Calculated properties

Q: What does PBEsol ΔSCF on r²SCAN+rVV10 geometries give for a Cl atom (in Cl3Hf; bonded to Hf; accepting an H bond from O; one of 2 alike) of reacted HfCl4 (split into Cl3Hf (on In and O) and Cl (on In)) on (111) facet of In$_{2}$O$_{3}$ in the bixbyite structure, hydroxylated to 3.4 bridging OH per nm² (coverage 0.56 per nm²) (remark: not checked against measurements; other products may be lower)?
A: The Cl 2p3/2 BE shift (reference: Cl attached to Hf in HfCl$_{4}$ vapor) is -3.40 eV.

Task: estimate the PBEsol ΔSCF on r²SCAN+rVV10 geometries result for a Cl atom (bonded to Ge of the surface; one of 2 alike) of reacted Cl2 (split into 2 × Cl (on Ge)) on H-terminated Ge(100)-(2×1) (one H per dimer atom) (coverage 0.78 per nm²) (remark: not checked against measurements; other products may be lower).
Answer: ΔBE(Cl 2p3/2) vs. Cl bonded to Cl in Cl$_{2}$(g) -4.73 eV